rev-vdW-DF2 run on clean rhodium (111) surface, ordered monolayer of the thiol C11H25NS (R-SH → RS* + ½ H2, R = 11-aminoundecyl), molecular coverage 5.36 nm⁻², 1 per periodic cell (remark: not checked against measurements) finished: energy change per molecule on reaction of the gas with the uncoated surface (negative if energy is released) = -2.77 eV, ΔE_rxn per unit area (vs uncoated surface + gas, negative if exothermic) = -14.9 eV/nm², work function of the surface without the monolayer = 5.46 eV